DFT results

crystal & space group & system & functional & remark & result & experimental value \\
\hline
rhombohedral Al$_{4}$C$_{3}$ & R-3m & - & LDA & - & formation enthalpy -0.11 eV atom⁻¹ & formation enthalpy = -209 kJ/mol (298 K) \\
PbSnS$_{2}$ & P6$_{3}$mc & - & r2SCAN+rVV10 & without LO-TO splitting & highest Γ-point phonon frequency 305 1/cm & - \\
ordered In$_{0.75}$Al$_{0.25}$Sb & P3m1 & - & PBEsol & - & atomic volume 33.2 A^3/atom & - \\
Pb2TiS3Se3 & P3m1 & - & HSE06+D3(BJ) & doubtful: it includes the strain energy of another functional's geometry & formation enthalpy -0.44 eV atom⁻¹ & - \\
GdAuF$_{6}$ & R-3 & - & HSE06 & - & net magnetization 0.62 μB/atom & - \\
HfAu2 & P6/mmm & - & N12 & - & atomic volume 17.9 A^3/atom & - \\
Ag$_{2}$AuIn & R3m & in the Ag$_{2}$ZnIn lattice & HSE06 & doubtful & Fermi velocity averaged over the Fermi surface 12.36 10⁵ m/s & - \\
Ac$_{4}$N$_{2}$Se$_{3}$ & C2/m & - & HSE06 & doubtful: it relaxed to a cell whose proportions differ from the given one's by over 8% & atomic volume 29.8 A^3/atom & - \\
Cu$_{2}$GaAlSe$_{4}$ & I-42m & - & PBEsol & doubtful: the gap is so narrow that the bands may be inverted & hole effective mass (harmonic mean over directions) 0.123 m₀ & - \\
NbVBr$_{6}$ & I4/mmm & - & r2SCAN & - & net magnetization 0.00 μB/atom & - \\
InB3Sb4 & Cm & - & PBEsol & - & lowest zone-center optical phonon frequency (negative if imaginary) 30.13 1/cm & - \\
Zn$_{5}$SSe$_{3}$Te & R3m & - & r2SCAN & without LO-TO splitting & highest Γ-point phonon frequency 319 1/cm & - \\